ordered Si0.5Ge0.5 [Cmc21] | PBEsol | volume per atom 21.5 A^3/atom
Sn3SiO8 [Cmmm] | LDA | volume per atom 10.6 A^3/atom